We ran DFT-r2SCAN on orthorhombic RuSrO₃ and found that its mean coefficient of linear thermal expansion at 1000 K is 10.4 ×10⁻⁶ K⁻¹ and its mean coefficient of linear thermal expansion at 1300 K is 10.6 ×10⁻⁶ K⁻¹.
When SrSi₂B₂O₈ (#62) is calculated with DFT-r2SCAN, the mean coefficient of linear thermal expansion at 1000 K is 7.0 ×10⁻⁶ K⁻¹ and the mean coefficient of linear thermal expansion at 1300 K is 7.2 ×10⁻⁶ K⁻¹.
We ran DFT-r2SCAN on ScGd₃O₆ (#148) and found that its mean coefficient of linear thermal expansion at 100 K is 2.4 ×10⁻⁶ K⁻¹, its mean coefficient of linear thermal expansion at 200 K is 5.4 ×10⁻⁶ K⁻¹, its mean coefficient of linear thermal expansion at 300 K is 6.8 ×10⁻⁶ K⁻¹, its mean coefficient of linear thermal expansion at 400 K is 7.4 ×10⁻⁶ K⁻¹, its mean coefficient of linear thermal expansion at 500 K is 7.8 ×10⁻⁶ K⁻¹ and its mean coefficient of linear thermal expansion at 700 K is 8.1 ×10⁻⁶ K⁻¹.
When HgMgS₂ (#156) is calculated with DFT-r2SCAN, the mean coefficient of linear thermal expansion at 100 K is -0.4 ×10⁻⁶ K⁻¹, the mean coefficient of linear thermal expansion at 200 K is 3.2 ×10⁻⁶ K⁻¹, the mean coefficient of linear thermal expansion at 300 K is 4.4 ×10⁻⁶ K⁻¹, the mean coefficient of linear thermal expansion at 400 K is 5.0 ×10⁻⁶ K⁻¹, the mean coefficient of linear thermal expansion at 500 K is 5.2 ×10⁻⁶ K⁻¹ and the mean coefficient of linear thermal expansion at 700 K is 5.4 ×10⁻⁶ K⁻¹.